At the r²SCAN level, Si solute at the Σ13(431)[-111] symmetric tilt grain boundary of fcc Cu (1.02 solute atoms per nm²) (remark: this method missed its lab check) shows a segregation energy from its most stable site in bulk Cu (negative if bound) (most stable site) of -0.36 eV.
According to r²SCAN, interfacial diffusion of H at the Cu(111)/TaN(0001) coincidence interface with N-terminated WC-type TaN (matched at 4:3 surface cells, rotated by 30°, TaN strained by -0.6% and -0.6%) (remark: this method missed its lab check; an idealized interface) has a segregation energy from its most stable site in bulk Cu (negative if bound) of -0.56 eV.
According to RPBE, C diffusion along the Cu(111)/Mo(110) coincidence interface (matched at 10:8 surface cells, rotated by 5.3°, Mo strained by 0.3% and -1.7%) (remark: the same calculation in r2SCAN missed its lab check; an idealized interface) has a segregation energy from its most stable site in bulk Cu (negative if bound) of -2.09 eV.
At the RPBE level, Mn diffusion along the coincidence interface of Cu(111) with β-Si3N4(0001) (matched at 9:1 surface cells, rotated by 0°, Si3N4 strained by -0.3% and -0.3%) (remark: the same calculation in r2SCAN missed its lab check; an idealized interface) shows a segregation energy from its most stable site in bulk Cu (negative if bound) of -0.45 eV.